DFT results

GFN1-xTB (tight binding) gives a neutral Se-on-W antisite (next to 3 S and 3 Se) in W2S3Se [P3m1] (24-atom cell) a calculated widest DOS gap near the Fermi level E_F of 0.588 eV and a calculated energy gap between occupied and unoccupied states of 0.205 eV. HSE06 hybrid DFT predicts that KNiPS₄ [P4₂/mnm] has a calculated widest DOS gap near the Fermi level E_F of 2.961 eV and a calculated energy gap between occupied and unoccupied states of 2.961 eV. PBE0 predicts that ZrPtS₄ [P3m1] has a calculated widest DOS gap near the Fermi level E_F of 1.729 eV and a calculated energy gap between occupied and unoccupied states of 1.729 eV. PBE0@PBE predicts that Mg2NCl [R-3m] has a calculated widest DOS gap near the Fermi level E_F of 4.373 eV and a calculated energy gap between occupied and unoccupied states of 4.373 eV. HSE06@PBE gives Sr₃Ca₂O₅ [C2/m] a calculated widest DOS gap near the Fermi level E_F of 5.172 eV and a calculated energy gap between occupied and unoccupied states of 5.172 eV. HSE06@PBE predicts that HfSn₃S₈ [R3̄m] has a calculated widest DOS gap near the Fermi level E_F of 1.590 eV and a calculated energy gap between occupied and unoccupied states of 1.590 eV. r2SCAN meta-GGA predicts that a neutral O vacancy (V_O) (next to 3 Al and 1 Mg) in MgCdAl₄O₈ [F4̄3m] (28-atom cell) has a calculated widest DOS gap near the Fermi level E_F of 2.359 eV and a calculated energy gap between occupied and unoccupied states of 2.359 eV. r2SCAN meta-GGA gives stannite CuZn₂GaS₄ a calculated widest DOS gap near the Fermi level E_F of 1.747 eV and a calculated energy gap between occupied and unoccupied states of 1.747 eV.